An As atom (in AsH2; bonded to 2 H, and to 2 Al of the surface) of reacted AsH3 (split into AsH2 (on Al) and H (on N)) on bare, unpassivated (10-10) AlN (coverage 1.08 per nm²) was studied in r²SCAN+rVV10 (remark: other products may be lower), where its As–H bond length equals 1.50 Å, its length of the shortest bond from arsenic to surface aluminum equals 2.57 Å, its longest As–Al(surf) bond length equals 2.59 Å and its vertical position with respect to the top non-H surface atom prior to adsorption equals 2.1 Å.

Within PBEsol on HSE06 geometries, an O vacancy (charge +2; 3.0 Å into the amorphous Al2O3 from the interface at the Ga face (0001) of Al0.25Ga0.75N; nearest its centre are O at 2.0 Å, Al at 2.1 Å and O at 2.3 Å) in a stack of Al2O3 on Al0.25Ga0.75N(0001) (remark: atoms' shifts narrowly missed their lab check; one small model of the interface; the glass has partly ordered) is found to have a defect-induced O 1s core-level binding energy shift (initial-state approximation, single atom at 2.5 Å from the defect centre, lower-valued of 2 groups there) of 1.22 eV, a defect-induced initial-state O 1s binding-energy shift for one atom 2.5 Å from the defect center (higher-valued of 2 site types at that distance) of 1.40 eV, a defect-induced Al 2p core-level binding-energy shift without final-state effects, for an individual atom 2.5 Å from the defect centre of 0.92 eV, a defect-induced O 1s core-level binding-energy shift without final-state effects, for an individual atom 2.6 Å from the defect centre of 1.14 eV, a defect-induced O 1s core-level binding-energy shift without final-state effects, for an individual atom 2.7 Å from the defect centre of 1.00 eV and a defect-induced O 1s core-level binding energy shift (initial-state approximation, single atom at 2.8 Å from the defect centre, lower-valued of 2 groups there) of 0.85 eV.

the aqueous conversion of [AsO(C2O4)(OH)]²⁻ (distorted seesaw, singlet, ligand bound by 2 carboxyl O) to [AsO(C2O4)(OH)]²⁻ (trigonal pyramidal, singlet, ligand bound by 1 carboxyl O) (ligand, in any protonation state: oxalate) was studied in r²SCAN-D4/SMD//B3LYP-D4 with no outer waters (remark: not checked against measurements), where its ΔG° at 25 °C equals 2.8 kJ/mol.

Substitutional Al adjacent to a Fe interstitial defect in c-Si (net spin 4 μB at charge +1 and 3 μB at charge 0) was studied in DFT-r2SCAN (remark: one charge would lose its carrier to a band; the carrier changes its orbital on the way; from an extrapolated curve; such barriers missed their lab check, and real ones can be far lower), where its classical e⁻ capture barrier (CCD curve crossing, q_initial = +1) equals 2.20 eV.